R-3m RbErO2(10-14) on F-43m GaSb(110) was studied in r2SCAN+rVV10, where its work of separation W$_{sep}$ equals 0.49 J m⁻², its shortest film–substrate distance equals 1.87 Å and its interfacial dipole equals -2.21 eV.
largely disordered Ni$_3$Sr on a-Al$_2$O$_3$, with 2 O/nm² at the interface was studied in r2SCAN meta-GGA (remark: a learned potential made the glass), where its Φ$_m$ of the separated electrode equals 2.590 eV and its work of separation with slabs frozen at the interface geometry equals 2.643 J m⁻².
a film of Pd(111) on BN(110) (zinc blende structure) was studied in r2SCAN+rVV10 (remark: this method failed its lab check), where its work of separation W$_{sep}$ equals 1.76 J m⁻², its work of adhesion (capped at twice the metal surface energy) equals 1.76 J m⁻² and its Young's contact angle equals 94 °.
Within r2SCAN+rVV10 with HSE06 band edges, an orthorhombic ZrSi$_2$(010)/cubic HfO$_2$(111) stack (remark: this method failed a lab check: a barrier's change between two metals on one substrate) is found to have an n-type Schottky barrier of 1.54 eV and a p-type Schottky barrier of 3.89 eV.